DFT results

| crystal | space group | method | result | observed |
|---|---|---|---|---|
| orthorhombic CaCoC$_{2}$H | Amm2 | r2SCAN | mean atomic volume 10 Å3/atom | - |
| GaLiK2P2 | No. 72 | PBE | formation energy -0.6 eV atom⁻¹ | - |
| tetragonal La$_{5}$Tl$_{3}$ | I4/mcm | r2SCAN | mass per unit volume 8.15 g/cm³; formation energy with respect to competing phases -37 meV atom⁻¹; cohesive energy 3.72 eV atom⁻¹; electronic density of states at the Fermi level N(E$_{F}$) 0.72 per eV per atom | - |
| C15 CePt$_{2}$ | - | PBE | formation energy -1.0 eV atom⁻¹ | - |
| Ra2TiTcO6 | Amm2 | r2SCAN+U | mean atomic volume 14 Å3/atom | - |
| hexagonal Os$_{2}$B$_{3}$ | P6$_{3}$/mmc | PBE | shear elastic modulus 202 GPa; E 506 GPa | - |
| tetragonal CoAlSi | P4mm | r2SCAN | computed band gap 0.0 eV | - |
| rhombohedral GST124 (GeSb$_{2}$Te$_{4}$) | R3m | r2SCAN+rVV10 | mass per unit volume 6.30 g/cm³; formation energy with respect to competing phases 9 meV atom⁻¹; cohesive energy 2.91 eV atom⁻¹ | GeSb2Te4 (stable, layered, R-3m): density = 6.467 g/cm³ (calculated from lattice parameters) |